Calculated properties

GGA-PBEsol run on Ba9Ga4 (101) surface (I4/m), 10.4 Å thick layer finished: work function = 2.32 eV
HSE06 hybrid DFT run on LaAu2AgAl2 (11-20) surface (P-3m1), 11.0 Å thick layer finished: work function = 3.99 eV
TASK run on CoPt4Zn (110) surface (P4/mmm), 7.7 Å thick layer finished: work function = 4.89 eV
GGA-PBEsol run on CoNi (11-20) surface (P-6m2), 4.9 Å thick layer finished: work function = 4.57 eV
TM run on CrRu2 (100) surface (Pnma), 5.1 Å thick layer finished: work function = 4.69 eV
optB88-vdW run on ZrAuIn (110) surface (F-43m), 6.8 Å thick layer finished: work function = 4.39 eV
SG4 run on YPd2Sn2 (100) surface (P4/nmm), 8.8 Å thick layer finished: work function = 4.15 eV
HSE06 hybrid DFT run on Sc5IrPt4 (110) surface (P4/mmm), 9.3 Å thick layer finished: work function = 3.79 eV
r2SCAN meta-GGA run on Ti3Ir2NiIn2Al (010) surface (Amm2), 19.0 Å thick layer finished: work function = 4.37 eV
r2SCAN meta-GGA run on MgY8S4 (101) surface (I4/m), 11.0 Å thick layer finished: work function = 3.05 eV
HSE06 hybrid DFT run on In2AlSb3 (Pmmn), (001) surface, 10.5 Å film finished: work function = 4.29 eV
r2SCAN meta-GGA run on Sc2Mn2CSi2 (100) surface (I4/mmm), 7.5 Å thick layer finished: work function = 3.76 eV
rev-vdW-DF2 run on Pd2Te (I4/mmm), (001) surface, 12.3 Å film finished: work function = 4.70 eV
DFT-LDA run on TaWS3Se, chlorine substituting for sulfur (Cl_S) (site 1 of 3) in a sheet, 1 in every 18 substituted (remark: doubtful) finished: work function = 5.73 eV
r2SCAN meta-GGA run on TiNbMo2 (110) surface (Fm-3m), 8.9 Å thick layer finished: work function = 4.51 eV
r²SCAN+SOC run on Ca2RhZn3 (P63/mmc), (10-10) surface, 9.2 Å film finished: work function = 2.60 eV